Randomly placed interstitial O atoms in Co2Si (space group Pnma) (12.0 per 100 lattice sites, begun with parallel moments, atoms at rest, averaged over directions) was studied in r2SCAN + Kubo-Greenwood on PBEsol geometries (remark: not checked against measurements; the host has few or slow carriers, so it may be off severalfold; any ferromagnetism of this host is weak, and may not be real; this functional tends to overestimate metals' moments), where its spin-up residual resistivity (spin parallel to the initial moments) equals 330 μΩ cm and its single-spin-channel residual resistivity ρ0 (spin antiparallel to the initial magnetisation) equals 730 μΩ cm.
Randomly placed Al vacancies in CoAl (space group Pm-3m) (11.8 per 100 lattice sites, or 24% of the Al sites, begun with parallel moments, atoms at rest, averaged over directions) was studied in LDA + Kubo-Greenwood on PBEsol geometries (remark: over 15% unsure, as the sampled cells differ; not fully relaxed), where its spin-up residual resistivity (spin parallel to the initial moments) equals 150 μΩ cm and its single-spin-channel residual resistivity ρ0 (spin antiparallel to the initial magnetisation) equals 210 μΩ cm.